Calculated properties

| Formula | Space group | System | Method | Remark | Volume [Å³/atom] |
|---|---|---|---|---|---|
| Ir3Co4Rh | P4mm | - | DFT-LDA | - | 11.9 |
| AgCu2Al4 | R-3m | at 6 GPa | GGA-PBEsol | - | 14.0 |
| MnS<sub>2</sub>Te | R-3m, No. 166 | -2% biaxial strain in the (0001) plane | DFT-LDA | - | 18.0 |
| Au<sub>2</sub>YZn<sub>5</sub> | Immm, No. 71 | - | GGA-PBEsol | - | 17.2 |
| Al<sub>5</sub>CoIr<sub>4</sub> | P4/mmm, No. 123 | -1.2% biaxial strain in the (001) plane | r²SCAN | - | 12.9 |
| Ba<sub>4</sub>O<sub>12</sub>Ru<sub>2</sub>TaZr | R-3m, No. 166 | -1% biaxial strain in the (0001) plane | GGA-PBEsol | - | 13.8 |
| Cl<sub>2</sub>I<sub>2</sub>K<sub>2</sub>Mg | I4/mmm, No. 139 | at 1.5 GPa | GGA-PBEsol | - | 29.2 |
| CrNi<sub>3</sub>Te<sub>4</sub> | R3m, No. 160 | spins 120° spiral | GGA-PBEsol | - | 22.0 |
| F<sub>2</sub>Fr<sub>3</sub>H | P-3m1, No. 164 | - | HSE | - | 31.4 |
| Co7Cu | Fm-3m | - | MACE-MPA-0 (machine-learned potential) | - | 11.0 |
| MoNbS<sub>8</sub>W<sub>2</sub> | P3m1, No. 156 | - | rVV10 | - | 18.9 |
| ordered PtS<sub>1.6</sub>Se<sub>0.4</sub> | P-3m1, No. 164 | +3% uniaxial strain along [1-100] | HSE06+D3 | - | 19.0 |
| FeHf<sub>3</sub> | Pm-3n, No. 223 | - | PET-OMat-S (machine-learned potential) | not the ground state | 18.9 |
| Al<sub>5</sub>Co<sub>4</sub>Mo | P4/mmm, No. 123 | -1% biaxial strain in the (100) plane | MACE-MPA-0 (machine-learned potential) | - | 12.1 |
| Cu<sub>2</sub>IrNi | C2/m, No. 12 | +1% biaxial strain in the (100) plane | GGA-PBEsol | - | 12.0 |
| Ba2SnTiO6 | Fm-3m | -1.5% uniaxial strain along [110] | HSE | - | 13.2 |